One N2 molecule in non-crystalline MgSiO₃ (at one cell's bottleneck, in a ring of 2 Mg, 4 Si and 6 O atoms, centred 1.88 Å from the nearest atom of the undisturbed glass, closest contact N to O 2.25 Å, at the transition state) was studied in r2SCAN+rVV10 (remark: a learned potential made the glass; a lower path may be missing), where its total Bader charge of the molecule equals -0.17 e, its intramolecular bond length equals 1.118 Å, its Δr_max of the host atoms equals 0.53 Å and its host strain energy equals 1.36 eV. Within r2SCAN+rVV10, one NH3 molecule in non-crystalline SiCN hydrogenated to 21 at.% H (cell formula Si₄₆N₃₂C₂₆H₂₈) (at one cell's bottleneck, in a ring of 7 Si, 2 C and 5 N atoms, centred 1.33 Å from the nearest atom of the undisturbed glass, closest contact H to H 1.70 Å, at the transition state) (remark: the glass is a bond-switching model; bonds of the glass change; for the intact gas, which may also react with the glass; counted from a lower form of the glass; a lower path may be missing) is found to have a total Bader charge of the molecule of -0.02 e, a maximum bond length in the molecule of 1.020 Å, a Δr_max of the host atoms of 1.62 Å and a host strain energy of 1.31 eV.